DFT results

formula & space group & case & method & remark & result \\
\hline
Rb2P3 & Fmmm & electrons & r2SCAN+SOC & The undoped crystal's own electrons and holes change the coefficient by 10 μV/K or more up to 10¹⁸ per cm³ at 900 K, and the second set's often at heavier doping and lower temperature too. Those values hang on the gap, and on giving electrons and holes the same relaxation time. r2SCAN usually makes a gap too narrow. HSE06 gives these bands a gap of 1.35 eV & Seebeck coefficient at 900 K (doping 1e+18 per cm³) -556 μV/K; Seebeck coefficient at 900 K (doping 1e+19 per cm³) -440 μV/K; Seebeck coefficient at 900 K (doping 1e+20 per cm³) -254 μV/K; Seebeck coefficient at 900 K (doping 1e+21 per cm³) -118 μV/K \\
orthorhombic BaSi2 & - & valence-band holes & HSE06+SOC & - & Seebeck coefficient at 900 K (doping 1e+18 per cm³) 651 μV/K; Seebeck coefficient at 900 K (doping 1e+19 per cm³) 465 μV/K; Seebeck coefficient at 900 K (doping 1e+20 per cm³) 273 μV/K; Seebeck coefficient at 900 K (doping 1e+21 per cm³) 106 μV/K \\
Na2ZnV2O7 & P-421m & electrons & HSE06+SOC & The electrons are so heavy that they may hop rather than move in bands, which the calculation assumes & Seebeck coefficient at 900 K (doping 1e+18 per cm³) -842 μV/K; Seebeck coefficient at 900 K (doping 1e+19 per cm³) -644 μV/K; Seebeck coefficient at 900 K (doping 1e+20 per cm³) -445 μV/K; Seebeck coefficient at 900 K (doping 1e+21 per cm³) -243 μV/K \\
Sr4Hf3TiO12 & P-1 & electrons & HSE06+SOC & - & Seebeck coefficient at 900 K (doping 1e+18 per cm³) -639 μV/K; Seebeck coefficient at 900 K (doping 1e+19 per cm³) -441 μV/K; Seebeck coefficient at 900 K (doping 1e+20 per cm³) -244 μV/K; Seebeck coefficient at 900 K (doping 1e+21 per cm³) -83 μV/K \\
Sr3Mg2Cu2Sb4 & P-3m1 & electrons & HSE06+SOC & - & Seebeck coefficient at 900 K (doping 1e+18 per cm³) -64 μV/K; Seebeck coefficient at 900 K (doping 1e+19 per cm³) -441 μV/K; Seebeck coefficient at 900 K (doping 1e+20 per cm³) -290 μV/K; Seebeck coefficient at 900 K (doping 1e+21 per cm³) -130 μV/K \\
monoclinic TiAs2O7 & C2/c, No. 15 & conduction-band electrons & r2SCAN+SOC & - & Seebeck coefficient at 900 K (doping 1e+18 per cm³) -791 μV/K; Seebeck coefficient at 900 K (doping 1e+19 per cm³) -593 μV/K; Seebeck coefficient at 900 K (doping 1e+20 per cm³) -395 μV/K; Seebeck coefficient at 900 K (doping 1e+21 per cm³) -203 μV/K \\
cubic ZnRh2O4 & Fd-3m, No. 227 & valence-band holes & HSE06+SOC & - & Seebeck coefficient at 900 K (doping 1e+18 per cm³) 883 μV/K; Seebeck coefficient at 900 K (doping 1e+19 per cm³) 685 μV/K; Seebeck coefficient at 900 K (doping 1e+20 per cm³) 487 μV/K; Seebeck coefficient at 900 K (doping 1e+21 per cm³) 289 μV/K \\
perovskite CaZrS3 & Pnma, No. 62 & valence-band holes & HSE06+SOC & - & Seebeck coefficient at 900 K (doping 1e+18 per cm³) 648 μV/K; Seebeck coefficient at 900 K (doping 1e+19 per cm³) 451 μV/K; Seebeck coefficient at 900 K (doping 1e+20 per cm³) 268 μV/K; Seebeck coefficient at 900 K (doping 1e+21 per cm³) 132 μV/K \\
rhombohedral SiO2 & R-3, No. 148 & valence-band holes & r2SCAN+SOC & The holes are so heavy that they may hop rather than move in bands, which the calculation assumes & Seebeck coefficient at 900 K (doping 1e+18 per cm³) 826 μV/K; Seebeck coefficient at 900 K (doping 1e+19 per cm³) 628 μV/K; Seebeck coefficient at 900 K (doping 1e+20 per cm³) 429 μV/K; Seebeck coefficient at 900 K (doping 1e+21 per cm³) 230 μV/K \\
tetragonal Ba4BiSbO & I4mm, No. 107 & valence-band holes & r2SCAN+SOC & The undoped crystal's own electrons and holes change the coefficient by 10 μV/K or more up to 10¹⁹ per cm³ at 900 K, and the second set's often at heavier doping and lower temperature too. Those values hang on the gap, and on giving electrons and holes the same relaxation time. r2SCAN usually makes a gap too narrow. HSE06 gives these bands a gap of 0.70 eV & Seebeck coefficient at 900 K (doping 1e+18 per cm³) 151 μV/K; Seebeck coefficient at 900 K (doping 1e+19 per cm³) 317 μV/K; Seebeck coefficient at 900 K (doping 1e+20 per cm³) 157 μV/K; Seebeck coefficient at 900 K (doping 1e+21 per cm³) 76 μV/K \\
wadeite-type Rb2TiSi3O9 & - & conduction-band electrons & r2SCAN+SOC & The electrons are so heavy that they may hop rather than move in bands, which the calculation assumes & Seebeck coefficient at 900 K (doping 1e+18 per cm³) -860 μV/K; Seebeck coefficient at 900 K (doping 1e+19 per cm³) -662 μV/K; Seebeck coefficient at 900 K (doping 1e+20 per cm³) -463 μV/K; Seebeck coefficient at 900 K (doping 1e+21 per cm³) -262 μV/K \\
Sr2LuNbO6 double perovskite & - & conduction-band electrons & r2SCAN+SOC & - & Seebeck coefficient at 900 K (doping 1e+18 per cm³) -775 μV/K; Seebeck coefficient at 900 K (doping 1e+19 per cm³) -577 μV/K; Seebeck coefficient at 900 K (doping 1e+20 per cm³) -380 μV/K; Seebeck coefficient at 900 K (doping 1e+21 per cm³) -191 μV/K \\
tetragonal Sr5Bi3F & I4/mcm, No. 140 & valence-band holes & HSE06+SOC & - & Seebeck coefficient at 900 K (doping 1e+18 per cm³) 27 μV/K; Seebeck coefficient at 900 K (doping 1e+19 per cm³) 103 μV/K; Seebeck coefficient at 900 K (doping 1e+20 per cm³) 124 μV/K \\
Sb2S3 & C2/m & holes & r2SCAN+SOC & The undoped crystal's own electrons and holes change the coefficient by 10 μV/K or more up to 10¹⁸ per cm³ at 900 K, and the second set's often at heavier doping and lower temperature too. Those values hang on the gap, and on giving electrons and holes the same relaxation time. r2SCAN usually makes a gap too narrow. HSE06 gives these bands a gap of 1.55 eV & Seebeck coefficient at 900 K (doping 1e+18 per cm³) 685 μV/K; Seebeck coefficient at 900 K (doping 1e+19 per cm³) 504 μV/K; Seebeck coefficient at 900 K (doping 1e+20 per cm³) 310 μV/K; Seebeck coefficient at 900 K (doping 1e+21 per cm³) 137 μV/K \\
CdSnSbAs & Cc & holes & r2SCAN+SOC & The undoped crystal's own electrons and holes change the coefficient by 10 μV/K or more up to 10¹⁹ per cm³ at 300 K, up to 10¹⁹ at 600 K and up to 10²⁰ at 900 K, and the second set's often at heavier doping and lower temperature too. Those values, of which some even have their sign reversed, hang on the gap, and on giving electrons and holes the same relaxation time. r2SCAN usually makes a gap too narrow. HSE06 gives these bands a gap of 0.09 eV & Seebeck coefficient at 900 K (doping 1e+18 per cm³) -49 μV/K; Seebeck coefficient at 900 K (doping 1e+19 per cm³) 46 μV/K; Seebeck coefficient at 900 K (doping 1e+20 per cm³) 197 μV/K; Seebeck coefficient at 900 K (doping 1e+21 per cm³) 93 μV/K \\
orthorhombic IrSe2 & Pnma, No. 62 & valence-band holes & r2SCAN+SOC & The undoped crystal's own electrons and holes change the coefficient by 10 μV/K or more up to 10²¹ per cm³ at 300 K, up to 10²¹ at 600 K and up to 10²¹ at 900 K, and the second set's often at heavier doping and lower temperature too. Those values hang on the overlap, and on giving electrons and holes the same relaxation time. r2SCAN can close a real gap. HSE06 gives these bands no gap & Seebeck coefficient at 900 K (doping 1e+18 per cm³) 16 μV/K; Seebeck coefficient at 900 K (doping 1e+19 per cm³) 16 μV/K; Seebeck coefficient at 900 K (doping 1e+20 per cm³) 18 μV/K; Seebeck coefficient at 900 K (doping 1e+21 per cm³) 32 μV/K \\
AgCuHgSiS4 & I-4 & holes & r2SCAN+SOC & The undoped crystal's own electrons and holes change the coefficient by 10 μV/K or more up to 10¹⁸ per cm³ at 600 K and up to 10¹⁹ at 900 K, and the second set's often at heavier doping and lower temperature too. Those values, of which some even have their sign reversed, hang on the gap, and on giving electrons and holes the same relaxation time. r2SCAN usually makes a gap too narrow. HSE06 gives these bands a gap of 1.45 eV & Seebeck coefficient at 900 K (doping 1e+18 per cm³) -226 μV/K; Seebeck coefficient at 900 K (doping 1e+19 per cm³) 270 μV/K; Seebeck coefficient at 900 K (doping 1e+20 per cm³) 414 μV/K; Seebeck coefficient at 900 K (doping 1e+21 per cm³) 224 μV/K \\
cubic Ba2TiSnO6 & Fm-3m, No. 225 & valence-band holes & HSE06+SOC & - & Seebeck coefficient at 900 K (doping 1e+18 per cm³) 853 μV/K; Seebeck coefficient at 900 K (doping 1e+19 per cm³) 655 μV/K; Seebeck coefficient at 900 K (doping 1e+20 per cm³) 457 μV/K; Seebeck coefficient at 900 K (doping 1e+21 per cm³) 261 μV/K \\
Ca2Mg2GeSi & P4mm & holes & r2SCAN+SOC & The undoped crystal's own electrons and holes change the coefficient by 10 μV/K or more up to 10¹⁸ per cm³ at 300 K, up to 10¹⁹ at 600 K and up to 10²⁰ at 900 K, and the second set's often at heavier doping and lower temperature too. Those values hang on the gap, and on giving electrons and holes the same relaxation time. r2SCAN usually makes a gap too narrow. HSE06 gives these bands a gap of 0.45 eV & Seebeck coefficient at 900 K (doping 1e+18 per cm³) 51 μV/K; Seebeck coefficient at 900 K (doping 1e+19 per cm³) 84 μV/K; Seebeck coefficient at 900 K (doping 1e+20 per cm³) 218 μV/K; Seebeck coefficient at 900 K (doping 1e+21 per cm³) 93 μV/K \\
tetragonal CaCu2F8 & I422, No. 97 & valence-band holes & HSE06+SOC & The holes are so heavy that they may hop rather than move in bands, which the calculation assumes & Seebeck coefficient at 900 K (doping 1e+18 per cm³) 880 μV/K; Seebeck coefficient at 900 K (doping 1e+19 per cm³) 682 μV/K; Seebeck coefficient at 900 K (doping 1e+20 per cm³) 484 μV/K; Seebeck coefficient at 900 K (doping 1e+21 per cm³) 286 μV/K \\
monoclinic Mg2TaN3 & C2/c, No. 15 & valence-band holes & HSE06+SOC & - & Seebeck coefficient at 900 K (doping 1e+18 per cm³) 601 μV/K; Seebeck coefficient at 900 K (doping 1e+19 per cm³) 404 μV/K; Seebeck coefficient at 900 K (doping 1e+20 per cm³) 218 μV/K; Seebeck coefficient at 900 K (doping 1e+21 per cm³) 108 μV/K \\
monoclinic PdSiSe3 & C2/m, No. 12 & conduction-band electrons & HSE06+SOC & - & Seebeck coefficient at 900 K (doping 1e+18 per cm³) -641 μV/K; Seebeck coefficient at 900 K (doping 1e+19 per cm³) -443 μV/K; Seebeck coefficient at 900 K (doping 1e+20 per cm³) -254 μV/K; Seebeck coefficient at 900 K (doping 1e+21 per cm³) -110 μV/K \\
cubic ScGaF6 & Fm-3m, No. 225 & conduction-band electrons & HSE06+SOC & The electrons are so heavy that they may hop rather than move in bands, which the calculation assumes & Seebeck coefficient at 900 K (doping 1e+18 per cm³) -1013 μV/K; Seebeck coefficient at 900 K (doping 1e+19 per cm³) -816 μV/K; Seebeck coefficient at 900 K (doping 1e+20 per cm³) -618 μV/K; Seebeck coefficient at 900 K (doping 1e+21 per cm³) -420 μV/K \\
YAg3P2S8 & C2/c & holes & r2SCAN+SOC & - & Seebeck coefficient at 900 K (doping 1e+18 per cm³) 779 μV/K; Seebeck coefficient at 900 K (doping 1e+19 per cm³) 580 μV/K; Seebeck coefficient at 900 K (doping 1e+20 per cm³) 382 μV/K; Seebeck coefficient at 900 K (doping 1e+21 per cm³) 186 μV/K \\